Computed values

r2SCAN-D4//rev-vdW-DF2 predicts that solid C13H36Si4 (SMILES C[Si](C)(C)C([Si](C)(C)C)([Si](C)(C)C)[Si](C)(C)C) (crystalline molecular solid of P213 symmetry, 4 formula units per primitive unit cell) (remark: the same calculation in rev-vdW-DF2 missed its lab check on differences between like compounds) has a static sublimation energy (no vibrations) of 95.7 kJ/mol, a sublimation enthalpy at 298 K of 90.9 kJ/mol and a D4 dispersion part of the static sublimation energy of 67.9 kJ/mol.
DD-RSH-CAM gives a Ti_i center in rhombohedral aluminium fluoride (remark: the guest may have taken a host atom's site) a distance from the Ti atom to its nearest neighbour, F (charge +4) of 1.76 Å.
DFT-HSE06 gives Al on Ti's site in tetragonal BaTiO3 in P4mm (remark: the perfect host is probably unstable at 0 K) a distance from the Al atom to its nearest neighbour, O (charge +1) of 1.80 Å, a displacement of the Al atom from the lattice site (charge +1) of 0.49 Å, a distance from the Al atom to its nearest neighbour, O (charge -1) of 1.88 Å and a displacement of the Al atom from the lattice site (charge -1) of 0.02 Å.
DFT-HSE06 gives tin atom replacing oxygen in a free-standing SnO monolayer (remark: such values missed their lab check) a transition level above valence band (-1/-2) of 2.91 eV, a transition level below conduction band (-1/-2) of 1.08 eV and a transition level relative to the vacuum level (-1/-2) of -3.19 eV.
RPBE gives TiN in Fm-3m (in shear on (111) along [-1-12], other stresses relaxed) a true shear stress (at 1.4% shear strain) of 2.71 GPa, a true shear stress (at 3.5% shear strain) of 6.60 GPa, a true shear stress (at 7% shear strain) of 12.4 GPa, a true shear stress (at 10.5% shear strain) of 17.5 GPa and a true shear stress (at 14% shear strain) of 21.7 GPa.
rev-vdW-DF2 on r2SCAN+rVV10 geometries predicts that the reaction Si-O + H2O → Si-OH + H-O of one molecule with one Si-O bond in amorphous ZrSiO4 network (attack at Si with 4 O nearest neighbors, breaking a typical 1.67 Å bond to O, which has 1 Si and 2 Zr neighbors and bond angles of 126° and 129° with that bond) (remark: not checked against measurements; a learned potential made the glass; other bonds change too; the search is unsure in glasses with a metal) has an energy of the molecule beside the bond before it reacts (relative to the free gas and the empty glass) of -0.88 eV.
r2SCAN+rVV10 gives an unsupported 8-cation-layer HfO2 (112) slab cleaved from the tetragonal P42/nmc phase (hkl in the 3.6 × 3.6 × 5.2 Å cell setting, 3 NH3/36 Å² adsorbed on each face) (remark: not checked against measurements; the film left that phase as it relaxed, and what it became depends on the search) an effective coordination number in cation layer 1 (counted from the surface, mean of both faces) of 6.4, an effective coordination number in cation layer 2 (counted from the surface, mean of both faces) of 6.7, an effective coordination number in cation layer 3 (counted from the surface, mean of both faces) of 6.8 and an effective coordination number in cation layer 4 (counted from the surface, mean of both faces) of 6.8.
DFT-r2SCAN predicts that Sc-doped wurtzite AlN with Sc on 50% of cation sites (Al24Sc24N48 SQS (one configuration), (0001) film strained biaxially by +2%, homogeneous +P to -P or reverse switching through the layered hexagonal structure) (remark: the same calculation in r2SCAN+rVV10 missed its lab check; real films switch at far lower fields) has an intrinsic coercive field from the path's steepest slope (forward) of 5.1 MV/cm and an intrinsic coercive field from the path's steepest slope (backward) of 4.8 MV/cm.
DFT-r2SCAN gives the 96 O atoms in low-density amorphous InGaZnO4 (5.24 g/cm³) (pristine structure from quench run 6) (remark: not checked against measurements; a learned potential made the glass) a standard deviation over atoms of the initial-state O 1s shift of 0.39 eV, a lowest initial-state O 1s binding-energy shift (relative to their mean) of -0.94 eV and a highest initial-state O 1s binding-energy shift (relative to their mean) of 1.04 eV.
DFT-r2SCAN predicts that wurtzite Al0.67Sc0.33N with B on 2.08% of the cation sites (stress-free, one quasi-random Al31Sc16BN48 cell, lowest unconstrained path found for polarization reversal in 48 formula units) (remark: not checked against measurements) has a switching barrier of 53.4 meV per formula unit.
PBE0-D3(BJ)//ωB97X-D3(BJ) gives the gas-phase dissociation Hf(OMe)4(AsH3) → Hf(OMe)4 + AsH3 (remark: not checked against measurements) a bond dissociation energy at 0 K of 0.08 eV.
r2SCAN+rVV10 predicts that wurtzite-type AlN with calcium substituted on 16.7% and titanium on 16.7% of the cation sites ((0001)-oriented film at +2% biaxial strain, single Al32Ca8Ti8N48 special quasirandom structure) has an effective coordination number of N of 3.5 and a mean bond length of N of 1.933 Å.
r2SCAN+rVV10 gives the reaction [C2H3O2]* + Hf(OiPr)4 → OiPr* + [C2H3O2]Hf(OiPr)3 (Hf(OiPr)4 = tetraisopropoxohafnium) at a full inhibitor layer of acetic acid (bound by AcOH + OH* → C2H3O2* + H2O; 3.4 per nm²) on non-crystalline SiO2 with 4.1 surface OH groups per square nanometer (A = 1.45 nm² per cell) (remark: not checked against measurements; an unconfirmed saddle; one patch of a glass that a learned potential made; the slab has a lower form) a transition-state energy (relative to the separated reactants) of -0.89 eV and an activation barrier (from the adsorbed state) of 0.77 eV.
a collision-limit estimate on PBE0-D3(BJ) predicts that the gas-phase reaction Fe(chd)(CO)3 → Fe(chd)(CO)2 + CO (chd: 1,3-cyclohexadiene) (remark: not checked against measurements; a ground state's spin is unsure) has a log10 of an upper bound on the high-pressure rate constant in s⁻¹ (200 °C) of -3.4, a log10 of an upper bound on the high-pressure rate constant in s⁻¹ (300 °C) of 0.5 and a log10 of an upper bound on the high-pressure rate constant in s⁻¹ (400 °C) of 3.1.
DFT (LDA) predicts that a periodic stack of TiO2 and SiO2 (001) layers sharing one rutile lattice (1 and 3 cation planes in turn, stress-free, space group Cmmm, the ideal rutile cell's axes a ≤ b, single domain at 0 K and fixed strain) (remark: the same calculation in r2SCAN+rVV10 missed its lab check; undoped rutile TiO2 comes out much too soft) has a mean static permittivity of 22.4, a static permittivity normal to the layers of 16.2, a static permittivity along a of 25.5, a static permittivity along b of 25.5 and a static permittivity along c of 16.2.
DD-RSH-CAM gives a W_Ti center in anatase (titania) a zero phonon line (hole capture at charge +1) of 4.07 eV, a relaxation energy (hole capture at charge +1) of 1.02 eV, a mean phonon energy (hole capture at charge +1) of 93 meV, a lower bound on the Huang Rhys factor (hole capture at charge +1) of 10.9, a classical barrier to nonradiative capture (hole capture at charge +1) of 2.27 eV and an emission peak if radiative (hole capture at charge +1) of 3.05 eV.